We ran r2SCAN on VMnFeGa (F-43m) (remark: doubtful) and found that its density of states within about 0.2 eV of the Fermi level is 0.739 states/eV per atom, its mean Fermi velocity is 2.360 10⁵ m/s, its spin polarisation near the Fermi level is -25.68 %, its shear modulus (Hill average) is 38.38 GPa, its Young's modulus (Hill average) is 104.1 GPa and its elastic constant C11 is 127.3 GPa.

We ran r2SCAN on Sc5PdAl4 (P4/mmm) and found that its bulk modulus is 88 GPa.